Simulation summary

In3Ga2AlN6 in Cm; SevenNet-l3i5 (machine-learned potential); cell volume per atom 13.6 Å³/atom
Sn₁₁VO₂₄ in Pmm2; PBE (remark: doubtful); near-Fermi-level density of states (DOS, window half-width ≈ 0.4 eV) 0.079 states/eV per atom; spin polarization P close to the Fermi level 28.06 %
SnSi2CGe2 in P3m1, -3% uniaxial strain along [0001]; PET-OMat-S (machine-learned potential); energy relative to the unstrained structure 6.958 meV atom⁻¹; uniaxial stress (tension positive) -3.914 GPa
Na2NCl in P-6m2; PBEsol; near-Fermi-level density of states (DOS, window half-width ≈ 0.2 eV) 0.274 states/eV per atom
Pb₂ZrHfO₆ in P4/mmm; PBE; lowest ω_opt(Γ) (< 0 if imaginary) -114.5 cm⁻¹
Mn2CoGaN in P4/mmm; PBEsol (remark: doubtful: it includes the strain energy of another functional's geometry); enthalpy of formation -0.37 eV atom⁻¹
NbMoS₃Se in P3m1, external pressure of 2 GPa; LDA; calculated bandgap energy 0.00 eV
CoSi₂ in P3̄m1, external pressure of 4 GPa; PBEsol; lattice parameter a 2.748 Å; c-axis length 5.344 Å; density ρ 5.468 g cm⁻³; average nearest-neighbor distance 2.299 Å; minimum distance from Co to any other atom 2.299 Å; vs measured: CoSi2 (C1, Fm-3m) at ambient pressure: density = 4.98 g/cm³